Relaxed structures from a DFT study of interstitial Ga at the 90° Shockley partial in Si (Fd-3m)

They can include metastable forms and reference structures, such as a clean host or a free molecule. Learned potentials proposed many of the starting structures, and made any amorphous part.

The defect in the dipole's cell (GaSi576, net moment 1 μB), relaxed in r2SCAN:
577
Lattice="18.8433 -18.9121 -0.0004 21.0148 18.9121 -0.0003 0 0 15.3992" pbc="T T T"
Si 16.461 -12.987 0.037
Si 23.083 -12.996 0.045
Si 18.674 -12.203 0.035
Si 25.254 -12.163 0.042
Si 11.924 -9.859 0.025
Si 18.633 -9.844 -0.001
Si 25.216 -9.832 -0.002
Si 7.475 -6.664 0.045
Si 9.703 -5.792 0.043
Si 30.727 3.298 0.048
Si 30.719 5.745 0.035
Si 32.946 6.65 0.034
Si 26.255 9.049 0.004
Si 28.495 9.847 0.028
Si 15.156 12.195 0.005
Si 21.755 12.21 0.025
Si 17.339 13.004 0.016
Si 23.97 12.995 0.04
Si 21.013 -16.154 0.089
Si 16.564 -15.347 0.069
Si 9.694 -3.376 0.065
Si 5.071 -2.751 0.098
Si 37.961 -0.388 0.14
Si 35.364 2.772 0.066
Si 8.65 2.899 0.129
Si 4.345 3.565 0.096
Si 17.248 15.355 0.051
Si 23.875 15.355 0.076
Si 19.424 16.165 0.066
Si 4.751 -0.394 0.249
Si 2.497 0.402 0.171
Si 35.702 0.416 0.155
Si 9.098 0.621 0.528
Ga 30.789 -0.129 1.327
Si 11.362 0.632 1.428
Si 15.734 -0.395 1.703
Si 13.142 -3.476 1.827
Si 15.44 -2.742 1.829
Si 28.587 -0.6 1.825
Si 22.331 -0.388 1.825
Si 17.992 0.396 1.776
Si 24.562 0.41 1.822
Si 18.278 2.745 1.828
Si 11.777 2.914 1.788
Si 20.514 3.549 1.849
Si 13.99 3.601 1.81
Si 14.052 5.94 1.847
Si 21.936 -9.853 1.925
Si 15.293 -9.836 1.926
Si 28.519 -9.792 1.876
Si 17.522 -9.055 1.919
Si 24.129 -9.052 1.92
Si 30.73 -6.779 1.876
Si 17.547 -6.693 1.883
Si 24.132 -6.713 1.89
Si 26.332 -5.953 1.873
Si 13.079 -5.857 1.879
Si 19.776 -5.905 1.882
Si 32.878 -5.882 1.899
Si 26.372 -3.624 1.857
Si 19.873 -3.546 1.852
Si 32.793 -3.51 1.905
Si 28.574 -2.928 1.863
Si 22.102 -2.742 1.858
Si 24.94 2.748 1.867
Si 27.244 3.485 1.877
Si 20.628 5.908 1.877
Si 27.327 5.861 1.906
Si 29.595 6.606 1.949
Si 16.256 6.711 1.866
Si 22.862 6.697 1.891
Si 9.688 6.804 1.867
Si 16.276 9.057 1.893
Si 22.897 9.06 1.918
Si 11.904 9.817 1.874
Si 25.13 9.842 1.932
Si 18.475 9.857 1.909
Si 18.439 12.212 1.938
Si 17.701 -16.143 2.002
Si 19.898 -15.352 2.005
Si 13.098 -13.003 1.965
Si 19.787 -12.997 1.966
Si 15.325 -12.204 1.958
Si 21.983 -12.205 1.964
Si 10.811 -9.033 1.952
Si 10.823 -6.627 1.956
Si 6.32 -5.892 1.974
Si 6.249 -3.519 2.009
Si 34.977 -2.755 1.974
Si 8.468 -2.651 2.024
Si 5.446 2.768 2.03
Si 34.197 3.544 1.989
Si 7.572 3.663 2.041
Si 7.511 5.995 1.972
Si 29.609 9.017 1.951
Si 25.108 12.213 1.959
Si 20.639 13.002 1.952
Si 20.539 15.358 1.986
Si 22.737 16.149 2.005
Si 1.424 -0.402 2.083
Si 34.666 -0.412 2.107
Si 39.031 0.41 2.064
Si 31.967 2.704 2.059
Si 5.822 0.422 2.195
Si 8.097 -0.312 2.385
Si 32.533 0.489 2.667
Si 12.373 -0.304 3.424
Si 14.664 0.408 3.604
Si 12.021 -2.646 3.743
Si 19.045 -0.4 3.722
Si 27.772 0.358 3.746
Si 14.994 2.752 3.728
Si 10.775 3.762 3.738
Si 18.632 -9.845 3.849
Si 25.222 -9.825 3.848
Si 14.163 -9.052 3.847
Si 20.845 -9.054 3.845
Si 27.418 -9.049 3.805
Si 14.189 -6.671 3.81
Si 20.865 -6.697 3.813
Si 27.413 -6.731 3.797
Si 29.633 -6.05 3.793
Si 16.441 -5.904 3.804
Si 23.075 -5.897 3.812
Si 29.628 -3.745 3.783
Si 16.535 -3.541 3.764
Si 23.162 -3.543 3.788
Si 18.792 -2.753 3.774
Si 25.376 -2.757 3.781
Si 25.559 -0.399 3.768
Si 21.286 0.411 3.755
Si 28.337 2.673 3.815
Si 21.59 2.76 3.78
Si 17.216 3.541 3.756
Si 23.85 3.551 3.796
Si 17.321 5.899 3.786
Si 23.963 5.912 3.819
Si 10.781 6.067 3.779
Si 13 6.746 3.777
Si 19.537 6.698 3.804
Si 26.218 6.677 3.834
Si 13 9.066 3.796
Si 19.57 9.057 3.829
Si 21.787 9.847 3.845
Si 15.186 9.872 3.805
Si 15.145 12.219 3.818
Si 21.019 -16.152 3.935
Si 16.561 -15.35 3.919
Si 16.459 -12.99 3.887
Si 23.087 -12.992 3.894
Si 18.673 -12.204 3.884
Si 25.258 -12.158 3.891
Si 11.924 -9.855 3.877
Si 7.475 -6.662 3.893
Si 9.704 -5.791 3.892
Si 9.695 -3.375 3.913
Si 5.074 -2.752 3.945
Si 31.748 -2.837 3.907
Si 35.363 2.755 3.922
Si 30.695 3.382 3.934
Si 4.349 3.568 3.944
Si 30.7 5.796 3.9
Si 32.942 6.657 3.889
Si 26.252 9.055 3.857
Si 28.494 9.85 3.876
Si 21.757 12.207 3.871
Si 17.335 13.009 3.862
Si 23.973 12.993 3.888
Si 17.235 15.36 3.899
Si 23.879 15.353 3.922
Si 19.419 16.161 3.912
Si 37.975 -0.392 3.997
Si 2.509 0.404 4.007
Si 35.718 0.398 4.024
Si 8.651 2.899 3.978
Si 4.759 -0.394 4.09
Si 31.3 -0.58 4.401
Si 9.098 0.621 4.377
Si 11.361 0.632 5.277
Si 29.032 -0.595 5.419
Si 15.731 -0.394 5.561
Si 17.989 0.397 5.643
Si 11.776 2.914 5.638
Si 28.519 -9.795 5.725
Si 30.733 -6.783 5.72
Si 17.548 -6.693 5.734
Si 24.155 -6.694 5.738
Si 13.079 -5.853 5.73
Si 19.778 -5.903 5.735
Si 26.361 -5.924 5.72
Si 26.416 -3.586 5.7
Si 13.14 -3.473 5.678
Si 19.877 -3.545 5.705
Si 28.631 -2.892 5.687
Si 15.437 -2.74 5.682
Si 22.108 -2.74 5.712
Si 22.338 -0.386 5.694
Si 24.57 0.415 5.702
Si 18.277 2.745 5.682
Si 24.944 2.756 5.724
Si 27.247 3.504 5.745
Si 13.989 3.602 5.66
Si 20.513 3.55 5.708
Si 14.052 5.941 5.698
Si 20.627 5.909 5.73
Si 16.254 6.718 5.707
Si 22.861 6.698 5.748
Si 9.688 6.801 5.716
Si 16.274 9.066 5.726
Si 11.902 9.813 5.721
Si 17.716 -16.14 5.844
Si 13.094 -13.018 5.815
Si 19.795 -12.991 5.813
Si 15.321 -12.209 5.805
Si 21.99 -12.196 5.812
Si 15.291 -9.839 5.775
Si 21.946 -9.843 5.774
Si 17.522 -9.056 5.769
Si 10.811 -9.025 5.803
Si 24.141 -9.037 5.769
Si 10.823 -6.621 5.807
Si 32.912 -5.968 5.77
Si 6.32 -5.891 5.823
Si 32.855 -3.636 5.802
Si 34.991 -2.756 5.835
Si 34.185 3.522 5.835
Si 27.326 5.877 5.766
Si 7.51 5.994 5.822
Si 29.587 6.641 5.812
Si 29.605 9.04 5.808
Si 22.897 9.061 5.77
Si 25.13 9.842 5.787
Si 18.476 9.855 5.754
Si 18.441 12.208 5.779
Si 25.109 12.213 5.811
Si 20.642 12.999 5.797
Si 20.542 15.353 5.828
Si 22.741 16.148 5.849
Si 19.908 -15.345 5.852
Si 6.25 -3.518 5.858
Si 8.468 -2.651 5.873
Si 1.456 -0.401 5.922
Si 39.08 0.417 5.892
Si 31.959 2.656 5.862
Si 5.446 2.768 5.88
Si 7.572 3.662 5.89
Si 34.64 -0.406 5.97
Si 5.822 0.421 6.042
Si 8.096 -0.312 6.233
Si 32.345 0.317 6.204
Si 12.364 -0.303 7.275
Si 28.066 0.313 7.438
Si 25.755 -0.393 7.544
Si 14.652 0.41 7.455
Si 27.421 -6.728 7.644
Si 29.639 -6.05 7.638
Si 29.646 -3.746 7.619
Si 16.538 -3.538 7.614
Si 23.192 -3.529 7.633
Si 18.795 -2.749 7.625
Si 25.415 -2.736 7.62
Si 12.018 -2.645 7.594
Si 19.059 -0.397 7.584
Si 21.311 0.41 7.626
Si 28.401 2.663 7.643
Si 14.99 2.753 7.578
Si 21.598 2.76 7.636
Si 17.211 3.546 7.603
Si 10.774 3.761 7.588
Si 17.319 5.903 7.63
Si 10.78 6.066 7.629
Si 12.997 6.747 7.628
Si 12.999 9.068 7.648
Si 16.47 -12.981 7.732
Si 23.089 -12.99 7.743
Si 18.682 -12.196 7.732
Si 25.259 -12.156 7.74
Si 11.93 -9.845 7.725
Si 18.641 -9.837 7.697
Si 25.225 -9.823 7.697
Si 14.168 -9.045 7.695
Si 20.854 -9.045 7.694
Si 27.421 -9.047 7.654
Si 7.472 -6.655 7.747
Si 14.192 -6.665 7.66
Si 20.879 -6.688 7.661
Si 16.444 -5.901 7.653
Si 23.093 -5.885 7.659
Si 9.702 -5.788 7.743
Si 31.787 -2.897 7.75
Si 30.735 3.403 7.745
Si 23.862 3.547 7.657
Si 30.721 5.811 7.737
Si 23.966 5.91 7.676
Si 19.534 6.701 7.654
Si 26.221 6.674 7.697
Si 32.955 6.67 7.735
Si 19.569 9.059 7.678
Si 26.253 9.055 7.715
Si 15.199 9.835 7.663
Si 21.785 9.849 7.695
Si 28.49 9.861 7.733
Si 15.174 12.166 7.683
Si 21.757 12.208 7.721
Si 17.349 12.995 7.71
Si 23.973 12.994 7.738
Si 17.259 15.345 7.742
Si 21.021 -16.151 7.785
Si 16.58 -15.339 7.761
Si 9.693 -3.373 7.765
Si 5.075 -2.752 7.794
Si 38.03 -0.392 7.808
Si 35.804 0.418 7.811
Si 35.389 2.765 7.758
Si 8.649 2.898 7.828
Si 4.351 3.57 7.794
Si 23.879 15.354 7.77
Si 19.438 16.156 7.757
Si 4.763 -0.394 7.942
Si 2.517 0.405 7.859
Si 31.334 -0.625 8.117
Si 9.091 0.62 8.229
Si 11.354 0.631 9.129
Si 29.155 -0.605 9.285
Si 15.721 -0.393 9.407
Si 26.437 -3.574 9.545
Si 13.139 -3.473 9.528
Si 19.89 -3.537 9.549
Si 28.658 -2.885 9.528
Si 15.435 -2.739 9.531
Si 22.444 -0.388 9.526
Si 17.975 0.403 9.484
Si 24.738 0.389 9.523
Si 18.272 2.752 9.53
Si 11.773 2.912 9.488
Si 13.986 3.601 9.511
Si 14.05 5.94 9.548
Si 15.3 -9.828 9.623
Si 21.95 -9.84 9.623
Si 28.519 -9.794 9.575
Si 17.53 -9.047 9.617
Si 24.145 -9.032 9.618
Si 30.732 -6.774 9.575
Si 17.556 -6.686 9.582
Si 24.164 -6.688 9.586
Si 32.927 -6.001 9.615
Si 13.079 -5.853 9.579
Si 19.788 -5.896 9.581
Si 26.371 -5.914 9.566
Si 32.879 -3.678 9.642
Si 22.127 -2.733 9.553
Si 24.985 2.741 9.571
Si 27.292 3.459 9.59
Si 20.509 3.555 9.555
Si 27.346 5.847 9.613
Si 20.623 5.913 9.58
Si 16.258 6.701 9.561
Si 22.858 6.702 9.598
Si 9.687 6.802 9.566
Si 16.284 9.041 9.583
Si 22.895 9.064 9.621
Si 11.9 9.82 9.574
Si 25.127 9.846 9.639
Si 18.479 9.85 9.606
Si 18.449 12.202 9.632
Si 20.647 12.999 9.649
Si 17.716 -16.138 9.694
Si 19.909 -15.344 9.702
Si 13.115 -12.997 9.66
Si 19.797 -12.988 9.663
Si 15.337 -12.195 9.652
Si 21.992 -12.194 9.662
Si 10.813 -9.024 9.652
Si 10.823 -6.62 9.656
Si 6.318 -5.889 9.678
Si 6.247 -3.517 9.712
Si 35.009 -2.771 9.668
Si 8.466 -2.65 9.725
Si 34.792 -0.406 9.74
Si 32.586 0.391 9.711
Si 39.08 0.418 9.738
Si 32.004 2.698 9.662
Si 5.444 2.768 9.731
Si 34.219 3.55 9.675
Si 7.571 3.662 9.741
Si 7.51 5.994 9.671
Si 29.598 6.636 9.654
Si 29.608 9.037 9.655
Si 25.106 12.216 9.663
Si 20.55 15.354 9.68
Si 22.746 16.149 9.7
Si 1.455 -0.399 9.772
Si 5.816 0.421 9.899
Si 8.091 -0.312 10.088
Si 12.364 -0.304 11.126
Si 14.652 0.409 11.305
Si 12.017 -2.646 11.444
Si 19.064 -0.397 11.404
Si 25.861 -0.409 11.434
Si 28.263 0.267 11.379
Si 21.318 0.408 11.422
Si 14.989 2.753 11.428
Si 10.773 3.76 11.439
Si 18.641 -9.837 11.547
Si 25.227 -9.819 11.546
Si 14.172 -9.043 11.544
Si 20.854 -9.045 11.543
Si 27.424 -9.038 11.502
Si 14.194 -6.664 11.508
Si 20.88 -6.687 11.509
Si 27.427 -6.715 11.494
Si 29.645 -6.013 11.494
Si 16.446 -5.899 11.501
Si 23.094 -5.885 11.506
Si 29.648 -3.697 11.487
Si 16.54 -3.537 11.46
Si 23.195 -3.526 11.476
Si 18.799 -2.748 11.466
Si 25.42 -2.74 11.466
Si 28.448 2.643 11.509
Si 21.602 2.759 11.472
Si 17.21 3.546 11.458
Si 23.867 3.543 11.487
Si 17.318 5.903 11.49
Si 23.969 5.906 11.516
Si 10.778 6.065 11.479
Si 12.995 6.746 11.478
Si 19.533 6.702 11.506
Si 26.227 6.667 11.533
Si 12.997 9.067 11.497
Si 19.568 9.059 11.533
Si 15.204 9.816 11.512
Si 21.784 9.851 11.548
Si 15.184 12.14 11.528
Si 21.017 -16.151 11.638
Si 16.579 -15.339 11.613
Si 16.47 -12.98 11.583
Si 23.088 -12.99 11.594
Si 18.683 -12.196 11.582
Si 25.26 -12.154 11.59
Si 11.934 -9.843 11.573
Si 7.474 -6.662 11.598
Si 9.702 -5.791 11.594
Si 9.692 -3.375 11.615
Si 31.816 -2.882 11.555
Si 5.071 -2.75 11.648
Si 31.681 -0.552 11.561
Si 35.387 2.769 11.61
Si 30.764 3.398 11.575
Si 4.348 3.569 11.645
Si 30.736 5.806 11.574
Si 32.964 6.675 11.581
Si 26.255 9.049 11.558
Si 28.494 9.85 11.583
Si 21.755 12.211 11.576
Si 17.351 12.991 11.559
Si 23.97 12.997 11.591
Si 17.265 15.342 11.587
Si 23.876 15.356 11.625
Si 19.44 16.158 11.607
Si 38.033 -0.388 11.662
Si 2.498 0.404 11.719
Si 35.811 0.419 11.669
Si 8.648 2.898 11.679
Si 4.751 -0.393 11.798
Si 9.091 0.62 12.08
Si 11.355 0.632 12.98
Si 15.732 -0.395 13.251
Si 22.386 -0.388 13.338
Si 17.992 0.397 13.322
Si 24.646 0.395 13.307
Si 11.774 2.914 13.339
Si 28.516 -9.795 13.424
Si 30.724 -6.773 13.425
Si 17.553 -6.688 13.43
Si 24.138 -6.713 13.437
Si 26.339 -5.954 13.42
Si 32.927 -6.023 13.446
Si 13.079 -5.856 13.429
Si 19.784 -5.899 13.428
Si 26.362 -3.628 13.402
Si 13.141 -3.475 13.377
Si 19.885 -3.541 13.394
Si 28.563 -2.963 13.411
Si 15.439 -2.741 13.378
Si 22.119 -2.738 13.395
Si 32.611 0.425 13.401
Si 18.277 2.747 13.377
Si 24.968 2.739 13.405
Si 27.277 3.463 13.418
Si 13.987 3.602 13.361
Si 20.514 3.55 13.397
Si 14.05 5.941 13.399
Si 20.627 5.909 13.427
Si 16.255 6.712 13.42
Si 22.861 6.697 13.441
Si 9.685 6.801 13.415
Si 16.277 9.057 13.45
Si 11.896 9.821 13.421
Si 17.705 -16.141 13.55
Si 13.111 -12.993 13.511
Si 19.789 -12.995 13.515
Si 15.335 -12.196 13.504
Si 21.985 -12.203 13.513
Si 21.938 -9.852 13.473
Si 15.299 -9.829 13.474
Si 24.131 -9.051 13.468
Si 10.813 -9.03 13.502
Si 17.528 -9.049 13.467
Si 10.823 -6.625 13.506
Si 6.318 -5.891 13.527
Si 32.888 -3.709 13.451
Si 35.007 -2.784 13.513
Si 28.974 -0.681 13.452
Si 31.999 2.703 13.504
Si 34.214 3.557 13.526
Si 27.342 5.846 13.452
Si 7.508 5.993 13.521
Si 29.604 6.606 13.503
Si 29.612 9.017 13.506
Si 22.897 9.061 13.469
Si 25.129 9.843 13.483
Si 18.476 9.855 13.46
Si 18.442 12.208 13.489
Si 25.107 12.214 13.511
Si 20.64 13.003 13.504
Si 20.541 15.359 13.537
Si 19.9 -15.35 13.555
Si 6.247 -3.518 13.562
Si 8.466 -2.651 13.576
Si 1.431 -0.399 13.637
Si 34.775 -0.425 13.583
Si 39.044 0.412 13.615
Si 5.443 2.768 13.581
Si 7.57 3.662 13.591
Si 22.738 16.151 13.555
Si 5.814 0.421 13.749
Si 8.091 -0.313 13.938
Si 31.07 -0.759 14.543
Si 12.37 -0.304 14.973
Si 27.799 0.304 15.241
Si 14.661 0.407 15.151
Si 27.399 -6.743 15.348
Si 29.59 -3.765 15.339
Si 16.539 -3.541 15.31
Si 23.159 -3.545 15.334
Si 31.724 -2.9 15.28
Si 18.798 -2.752 15.316
Si 25.371 -2.763 15.327
Si 12.02 -2.647 15.293
Si 19.062 -0.4 15.255
Si 25.571 -0.407 15.276
Si 21.313 0.407 15.272
Si 14.993 2.752 15.276
Si 21.598 2.757 15.32
Si 17.214 3.542 15.305
Si 23.861 3.542 15.331
Si 10.774 3.764 15.289
Si 17.32 5.9 15.339
Si 10.78 6.069 15.329
Si 12.997 6.749 15.327
Si 12.998 9.071 15.345
Si 14.164 -9.054 15.395
Si 20.845 -9.055 15.394
Si 27.412 -9.059 15.354
Si 14.19 -6.672 15.358
Si 20.865 -6.698 15.36
Si 29.617 -6.065 15.357
Si 16.443 -5.904 15.351
Si 23.075 -5.9 15.358
Si 28.352 2.626 15.358
Si 23.968 5.905 15.362
Si 19.536 6.7 15.354
Si 26.224 6.668 15.376
Si 19.569 9.059 15.382
Si 21.785 9.849 15.396
Si 15.191 9.855 15.377
